{"formula": "bare ruthenium(0001)", "case": "reaction Ru(tmm)(CO)3 → Ru(tmm)(CO)2* + CO* (Ru(tmm)(CO)3 = tricarbonyl(trimethylenemethane)ruthenium) at a full inhibitor layer of benzotriazole (bound by benzotriazole → C6H5N3*; 1.9 per nm²), less one molecule per cell,, 1.57 nm² cell, gas at 10 Pa", "xc": "transition-state theory on rev-vdW-DF2//r2SCAN+rVV10", "remark": "not checked against measurements; with estimated vibrations", "common logarithm of the rate coefficient for the reverse process (per second) at 250 °C": 10.7, "log10 of forward reaction events per site per second at 250 °C, disregarding the reverse reaction": 4.2}
{"formula": "free-standing (101)-oriented anatase TiO2 film (I41/amd, 4 cation layers thick)", "case": "2×1 cell, with 2 HCl taken up on each face per 39 Å² cell", "xc": "one-shot HSE06 on r2SCAN+rVV10 orbitals and geometries", "remark": "not checked against measurements; sensitive to the arrangement of H; one-shot gaps come out too wide in this compound; the k-mesh can miss a band edge", "mean electron affinity of the two faces [eV]": 4.87, "calculated electronic band gap (counting any surface states) [eV]": 3.87}
{"formula": "gaseous GeOI⁻", "case": "singlet, anion of: iodooxogermanium", "xc": "ωB97X-D3(BJ)", "r(Ge-O) [Å]": 1.653, "r(Ge-I) [Å]": 2.836, "angle I-Ge-O [degrees]": 107}
{"formula": "wurtzite GaN with Gd on 8.33% of the cation sites", "case": "(0001) film at -3% biaxial strain, one quasi-random Ga44Gd4N48 cell", "xc": "GGA-PBEsol", "remark": "not checked against measurements", "a-axis lattice constant [Å]": 3.142, "lattice constant c [Å]": 5.332}
{"formula": "amorphous InGaZnO4", "case": "In atom (neighbours O at 2.06, 2.19, 2.20 and 2.20 Å; nearest metal Zn at 3.00 Å; 2.22 Å from the defect) with the most spin in its sphere at an O vacancy (charge +1; the missing O was bonded to 1 In and 3 Zn; nearest metals Zn at 1.9 Å, Zn at 2.0 Å, In at 2.2 Å, Zn at 2.4 Å and Ga at 3.4 Å)", "xc": "LAK on r2SCAN geometries", "remark": "a learned potential made the glass; it may ionize in a larger cell; this form is never the stable one in HSE06", "atomic s spin population ρs in the PAW sphere [electrons]": 0.159, "p component of the local spin magnetization in the PAW sphere [electrons]": 0.053, "atomic d spin population ρd within the PAW radius [electrons]": -0.002}
{"formula": "gas-phase reaction Hf(NEt2)4 → HfH(NEt2)3 + EtN=CHMe", "xc": "transition-state theory on ωB97M-V//PBE0-D3(BJ)", "remark": "not checked against measurements", "log10 of the HPL rate constant k∞ in s⁻¹ at 200 °C": -5.8, "log10 of the HPL rate constant k∞ in s⁻¹ at 300 °C": -2.5, "log10 of the HPL rate constant k∞ in s⁻¹ at 400 °C": -0.1}
{"formula": "α-quartz SiO2", "sg": "P3221", "case": "C on O's site next to C on O's site, charge 0", "xc": "r²SCAN", "2-atom average of the Si net atomic charge (Bader) at 1.9 Å from the defect center [e]": 3.10, "q_Bader(Si) for one atom 2.6 Å from the defect center [e]": 3.11, "q_Bader(O) for one atom 2.7 Å from the defect center [e]": -1.61, "2-atom average of the O net atomic charge (Bader) at 2.8 Å from the defect center [e]": -1.62, "q_Bader(O) for one atom 2.9 Å from the defect center [e]": -1.61, "q_Bader(Si) for one atom 3.1 Å from the defect center [e]": 3.11}
{"formula": "amorphous mixed oxide of indium, gallium and zinc in the atomic proportions 2:3:1", "case": "Zn atom (bonded to 4 O; 2.03 Å from the defect) at an O vacancy (charge 0; the missing O was bonded to 1 In, 1 Ga and 1 Zn; nearest metals Ga at 1.4 Å, Zn at 2.0 Å, In at 2.0 Å, In at 3.3 Å and Zn at 3.4 Å)", "xc": "LAK on r2SCAN geometries", "remark": "such values missed their lab check; a learned potential made the glass; the sign means little, as η is near 1", "⁶⁷Zn quadrupole coupling C_Q (eQV_zz/h) [MHz]": -18.0}
{"formula": "clean TiN(100) surface", "case": "RuO4 adsorbed on a full inhibitor layer of ethanol (bound by EtOH → C2H5O* + ½ H2; 6.7 per nm²), 1.78 nm² cell, gas at 10 Pa", "xc": "transition-state theory on rev-vdW-DF2//r2SCAN+rVV10", "remark": "not checked against measurements; its electronic state is in doubt; the adsorbed precursor is ionized, so this holds only at about one per cell; with estimated vibrations", "base-10 logarithm of the equilibrium fractional coverage of the intact adsorbate at 250 °C, without reactions": -3.3}
{"formula": "antiparallel bilayer of ZrSe2 on GaSe midway between AbbA BaC and AbbA CbA stacking", "case": "sites lettered from the bottom, anions in capitals, strained to a common lattice", "xc": "optB86b-vdW", "remark": "not checked against measurements", "Δφ (electrostatic potential in vacuum, above minus below) [mV]": -91.3}
{"formula": "gas-phase dissociation NHtBu → tBu + NH", "case": "parent molecule: tert-butylaminyl radical", "xc": "CCSD(T)//ωB97X-D3(BJ)", "remark": "not checked against measurements", "bond strength (BDE, 0 K) [eV]": 3.30}
{"formula": "gas-phase reaction Hf(NiPr2)4 → HfH(NiPr2)3 + iPrN=CMe2", "xc": "transition-state theory on ωB97M(2)//ωB97M-V", "remark": "not checked against measurements", "log10 of the HPL rate constant k∞ in s⁻¹ at 200 °C": -5.6, "log10 of the HPL rate constant k∞ in s⁻¹ at 300 °C": -2.4, "log10 of the HPL rate constant k∞ in s⁻¹ at 400 °C": -0.1}
{"formula": "gaseous NiH(dmap)⁺", "case": "doublet, cation of: (1-dimethylamino-2-propoxo)hydridonickel", "xc": "ωB97M-V//ωB97X-D3(BJ)", "quartet–doublet electronic energy gap (EQ − ED) [eV]": 0.42}
{"formula": "amorphous In-Zn oxide (In:Zn = 1:3)", "case": "O atom (neighbours Zn at 1.90 Å (which has 4 O), Zn at 1.93 Å (4 O), In at 2.08 Å (5 O); 2.77 Å from the defect) at an O vacancy holding two H (charge 0; as two H on metals; the missing O was bonded to 1 In and 3 Zn; nearest metals Zn at 1.9 Å, Zn at 2.1 Å, Zn at 2.2 Å, In at 2.3 Å and Zn at 3.0 Å)", "xc": "r²SCAN", "remark": "such values missed their lab check; a learned potential made the glass", "C_Q(¹⁷O) [MHz]": 5.01, "EFG tensor asymmetry": 0.54}
{"formula": "the gas-phase dissociative ionization e⁻ + Hf(OMe)4(AsH3) → Hf(OMe)3(AsH3) + OCH3⁺ (rearranged) + 2 e⁻", "xc": "PBE0-D3(BJ)//ωB97X-D3(BJ)", "remark": "not checked against measurements", "0 K thermochemical threshold energy [eV]": 12.15}
{"formula": "P on S's site beside a vacancy of S across the layer in free-standing monolayer 2H-WS2", "xc": "HSE", "lowest-energy charge state for a mid-gap Fermi level [e]": -1, "largest stable q (signed) [e]": 0.00, "most negative stable charge state [e]": -1}
{"formula": "gas-phase dissociative ionization e⁻ + Al(CH2SiMe3)Cl2 → Al(CH2SiMe3)Cl⁺ (rearranged) + Cl + 2 e⁻", "xc": "r2SCAN-D4//ωB97X-D3(BJ)", "remark": "not checked against measurements", "0 K thermochemical threshold energy [eV]": 11.31}
{"formula": "gaseous Ta(GeH3)Cl4", "case": "name: tetrachloro(germyl)tantalum", "xc": "ωB97M-V//ωB97X-D3(BJ)", "energy change of the cation on relaxation from the neutral geometry (with rearrangement) [eV]": -1.58, "anion energy change on optimisation from the neutral molecule's geometry [eV]": -0.44}
{"formula": "clean Si(001)-2×1", "case": "band of the Si-H stretch of SiH2 bonded to C and Ge (2 modes per cell) at the reacting site after the step SiH3CH3(g) → SiH2CH3* + H* (at the two atoms of one dimer (bare Si and bare Ge)), 2.4 nm² cell", "xc": "r2SCAN+rVV10", "remark": "not checked against measurements; this method's intensities are noisy on Si and Ge, and weak ones by twofold or more; the product may have lower forms", "IR intensity per cell with the field normal to the surface [km/mol]": 28}
{"formula": "added Na atom in a-LaAlO3", "case": "charge +1, mean over cells", "xc": "r²SCAN", "remark": "a learned potential made the glass", "Na Bader charge, initial configuration of migration [e]": 0.85, "initial-state total magnetic moment for migration [Bohr magnetons]": 0, "nearest-neighbour distance of Na in the initial state of migration [Å]": 2.25, "network deformation energy of the glass in the initial configuration of the diffusion hop [eV]": 0.83}
{"formula": "interstitial hydrogen near the interface between amorphous HfO2 and the underlying amorphous In3GaZn2O8", "case": "3.6 Å into the amorphous In3GaZn2O8 from interface 2, bonded to 1 O at charge +1, bonded to 1 In at charge -1", "xc": "HSE", "remark": "one site in one model", "integrated spin density in charge state -1 [Bohr magnetons]": 0.00, "shortest bond length of the H atom, to In, charge state -1 [Å]": 1.862, "IAO atomic charge of H for the defect in charge state -1 [e]": -0.21}
{"formula": "tetragonal (P42/nmc) ZrO2 doped with 6.25 at.% Ge (cation basis)", "case": "clamped to the polar phase's (111) plane at -2% biaxial strain, in its own lowest orientation, one quasi-random Zr30Ge2O64 cell", "xc": "GGA-PBEsol", "remark": "not checked against measurements", "smallest of the three pseudocubic lattice parameters [Å]": 5.046, "pseudocubic lattice parameter bpc, with apc ≤ bpc ≤ cpc [Å]": 5.052, "largest pseudocubic lattice parameter [Å]": 5.221}
{"formula": "SiGe (F-43m) with 6.25% of the Si atoms replaced by Pb (1.5×10²¹ cm⁻³)", "case": "ordered alloy, periodic array of neutral dopants, at the undoped r2SCAN lattice, no spin-orbit coupling", "xc": "HSE06 on r2SCAN geometries", "remark": "this method missed its lab check", "calculated shift in bandgap energy from the undoped to the doped crystal (host-like band edges) [eV]": -0.115}
{"formula": "an isolated pair of neutral Ne and Re atoms", "case": "lowest electronic state found, relative to the separate atoms", "xc": "scalar-relativistic Hartree-Fock", "remark": "not checked against measurements", "interatomic potential energy U(r) at r = 0.25 Å [eV]": 7169.0, "interatomic potential energy U(r) at r = 0.3 Å [eV]": 4597.5, "interatomic potential energy U(r) at r = 0.35 Å [eV]": 3054.7, "interatomic potential energy U(r) at r = 0.4 Å [eV]": 2114.5, "interatomic potential energy U(r) at r = 0.45 Å [eV]": 1510.3, "interatomic potential energy U(r) at r = 0.5 Å [eV]": 1099.2}